Simulation summary

Q: What does rev-vdW-DF2 give for the C(CHC)CHCHCHCH ring adsorbed on Ir(111)?
A: The shortest bond from adsorbate C to surface Ir is 1.99 Å and the longest C-C bond length within the adsorbate is 1.50 Å.